Calculated properties

Ti₈C₇ (space group Fm3̄m, no. 225)
functional: DFT (r2SCAN)
total magnetic moment per atom: 0.0 Bohr magnetons per atom